First-principles data

Compound  System  Theory  Remark  Log10 of the net rate per site in s⁻¹, ignoring competing reactions (150 °C)  Log10 of the net rate per site in s⁻¹, ignoring competing reactions (250 °C)  Log10 of the net rate per site in s⁻¹, ignoring competing reactions (350 °C)
amorphous SiO2 with 4.1 OH/nm²  reaction O-[C4H12NSi]* + Ru(EtCp)(dmpd) → O-Ru(EtCp)* + [C4H12NSi]dmpd (Ru(EtCp)(dmpd) = (2,4-dimethylpentadienyl)(ethylcyclopentadienyl)ruthenium) at a full inhibitor layer of bis(dimethylamino)dimethylsilane (bound by SiMe2(NMe2)2 + H* → SiC4H12N* + C2H7N; 2.1 per nm²), 1.45 nm² surface unit cell, gas-phase pressure of 10 Pa  transition-state theory on rev-vdW-DF2//r2SCAN+rVV10  not checked against measurements; from a constrained structure, not a true saddle; one patch of a glass that a learned potential made; the final products' energy is unknown; the slab has a lower form; with estimated vibrations  -41.8  -34.1  -28.9
W (110), bare  reaction Mo(cht)(CO)3 → C10H7MoO3* + H* (by C-H scission; Mo(cht)(CO)3 = tricarbonyl(cycloheptatriene)molybdenum) at a full inhibitor layer of (dimethylamino)trimethylsilane (bound by SiMe3(NMe2) → SiC5H14N* + ½ H2; 2.0 per nm²), less one molecule per cell,, 1.48 nm² surface unit cell, gas-phase pressure of 10 Pa  transition-state theory on r2SCAN+rVV10  not checked against measurements; an unconfirmed saddle; assumes that the H is carried off; other bonds change too; with estimated vibrations  4.2  4.1  4.1
amorphous Si3N4 with 4.3 NH2 and 4.3 NH per nm²  reaction [C5H7O2]* + Mo(NtBu)2(NMe2)2 → NMe2* + [C5H7O2]Mo(NtBu)2(NMe2) (Mo(NtBu)2(NMe2)2 = bis(tert-butylimido)bis(dimethylamido)molybdenum) at a full inhibitor layer of acetylacetone (enol) (bound by Hacac + NH2* → C5H7O2* + NH3; 3.4 per nm²), 1.16 nm² cell, gas at 10 Pa  transition-state theory on HSE06-D3(BJ)//r2SCAN+rVV10  not checked against measurements; crowded by its periodic images; from a constrained structure, not a true saddle; its edge-sharing tetrahedra may be unusually reactive; one patch of a glass that a learned potential made; the final products' energy is unknown; the slab has a lower form; with estimated vibrations  -66.0  -54.4  -46.4
amorphous HfO2 with 6.7 OH/nm²  reaction O-[C4H12NSi]* + HfI4 → O-HfI3* + [C4H12NSi]I at a full inhibitor layer of bis(dimethylamino)dimethylsilane (bound by SiMe2(NMe2)2 + H* → SiC4H12N* + C2H7N; 1.7 per nm²), less one molecule per cell,, 1.19 nm² surface unit cell, gas-phase pressure of 10 Pa  transition-state theory on HSE06-D3(BJ)//r2SCAN+rVV10  not checked against measurements; one patch of a glass that a learned potential made; with estimated vibrations  -6.4  -2.7  -0.7
Ru (0001), bare  reaction Hf(NMe2)4 → Hf(NMe2)3* + NMe2* (Hf(NMe2)4 = tetrakis(dimethylamido)hafnium) at a full inhibitor layer of trimethoxy(propyl)silane (bound by Si(nPr)(OMe)3 → SiC6H15O3* + ½ H2; 1.9 per nm²), 1.57 nm² surface unit cell, gas-phase pressure of 10 Pa  transition-state theory on r2SCAN+rVV10  not checked against measurements; from a constrained structure, not a true saddle; the final products' energy is unknown; with estimated vibrations  -28.3  -24.2  -21.4
amorphous Al2O3 with 7.2 OH/nm²  reaction Mo(CO)6 → Mo(CO)5* + CO at a full inhibitor layer of butanoic acid (bound by nPrCOOH + OH* → C4H7O2* + H2O; 4.5 per nm²), 1.11 nm² surface unit cell, gas-phase pressure of 10 Pa  transition-state theory on r2SCAN+rVV10  not checked against measurements; a surface atom is drawn up, over an unknown barrier; from a constrained structure, not a true saddle; one patch of a glass that a learned potential made; the final products' energy is unknown; the slab has a lower form; with estimated vibrations  -54.5  -44.2  -37.1